Crystal, Space group, System, lab value, Method, Result
HfCo6Ge6, P6/mmm, (0001) in-plane biaxial strain of +2.4%, -, PET-OMat-S (machine-learned potential), cell volume per atom 13.7 Å^3/atom
Ga5AlP6, C222, -1.2% biaxial strain in the (001) plane, -, PBEsol+D3(BJ), cell volume per atom 19.9 Å^3/atom
Sn3Ge5, Pm, -, -, DFT-PBEsol, cell volume per atom 27.3 Å^3/atom
MgAgN, Pnma, uniaxial [100] strain of +0.8%, -, DFT-PBEsol, average DOS within approximately ±0.4 eV of the Fermi level 0.169 states/eV per atom; strain energy per atom 0.187 meV atom⁻¹; applied uniaxial stress (σ > 0 for tension) 0.536 GPa
rock-salt VC, Fm-3m, -, -, DFT (LDA), average DOS within approximately ±0.2 eV of the Fermi level 0.532 states/eV per atom; mean Fermi velocity ⟨v_F⟩ 4.871 10⁵ m/s
Ge2PbC3, P3m1, uniaxial [0001] strain of -0.75%, -, DFT-r2SCAN, calculated band gap E_g 0.00 eV
W3MoSe8, Imm2, uniaxial [001] strain of +3%, -, GFN1-xTB (tight binding), calculated band gap E_g 1.26 eV
fluorite TiO2, Fm-3m, -, "TiO2 (rutile, P42/mnm): formation enthalpy -945 kJ/mol (298 K)", DFT-PBEsol, enthalpy of formation -2.88 eV/atom
ZnCdSn2O6, R3, +2.4% uniaxial strain along [0001], -, DFT-PBE, strain energy per atom 2.464 meV atom⁻¹; applied uniaxial stress (σ > 0 for tension) 2.990 GPa
BaErNi2O5, P4/mmm, -, -, PBE+U, unit cell dimension a 3.878 Å; c lattice constant 7.601 Å
ScGaN2, P4/mmm, -, -, DFT (LDA), Voigt–Reuss–Hill shear modulus 150.6 GPa; polycrystalline Young's modulus (Hill) 369.0 GPa; single-crystal elastic constant C11 457.2 GPa; single-crystal elastic constant C12 82.53 GPa; single-crystal elastic constant C13 140.5 GPa; single-crystal elastic constant C33 372.9 GPa
GeHfO3, Amm2, -, -, MS2, calculated direct band gap 3.159 eV
D022 VNi3, -, "ε = +1% along [001], all other strain components zero", -, MEAM (force field), strain energy per atom 1.256 meV atom⁻¹; applied uniaxial stress (σ > 0 for tension) 3.374 GPa
CoPd, P3m1, "+2% (11-20) biaxial strain, out-of-plane dimension fixed", unstrained CoPd (phase not stated): saturation moment per atom 1.16 μB, DFT-PBE, magnetic moment 1.07 μ_B/atom
Ti4MoC5, R-3m, uniaxial [0001] strain of +1.5%, -, PET-MAD-S 1.6 (machine-learned potential), cell volume per atom 10.3 Å^3/atom
FeZn13, C2/m, -, -, DFT-PBEsol, average DOS within approximately ±0.4 eV of the Fermi level 0.301 states/eV per atom